- Bi1 C1 Y3(110) slab (Cmmm): r²SCAN surface energy 0.78 J/m²
- Au1 Nb4(01-15) slab (R-3m): r²SCAN surface energy 1.98 J/m²
- ordered Mg1.5Cd1.5Rh(11-20) slab (R3m): r²SCAN surface energy 0.97 J/m²
- Be1 Ni7 Si16(110) slab (Fm-3m), ISPIN = 1: r²SCAN surface energy 1.20 J/m²
- Ag2 Hg1 Se3 Sn1 Te1(11-1) slab (Cm): r2SCAN+rVV10 (remark: perhaps lowered by a distortion) surface energy 0.38 J/m²
- Tb3NiSi2 (Pnma), (001) surface: r²SCAN surface energy 1.26 J/m²
- ZrCuSn (Pnma), (013) surface: r²SCAN surface energy 1.52 J/m²
- Ce1 Co2 Si2(102) slab (I4/mmm): r²SCAN surface energy 1.79 J/m²
- Al1 N1 Zr6(0001) slab (R-3): r²SCAN surface energy 1.71 J/m²
- Zn5Te4Se (P3m1), (10-10) surface: r2SCAN+rVV10 surface energy 0.39 J/m²
- Ir2 W1(131) slab (Cmcm): r²SCAN surface energy 3.32 J/m²
- Sc5 Se5 Te1(20-1) slab (C2/m): r²SCAN surface energy 0.48 J/m²
- Bi2 Rh1 Sr1(102) slab (P4/nmm): r2SCAN+rVV10 surface energy 0.68 J/m²
- Be1 Cd4 Se5(310) slab (I-4): r2SCAN+rVV10 surface energy 0.63 J/m²
- Cu2 Ge1 S2 Te1(11-1) slab (Cc): r²SCAN surface energy 0.41 J/m²
- IrB (iridium monoboride) (P-6m2), (11-21) slab: r²SCAN surface energy 1.92 J/m²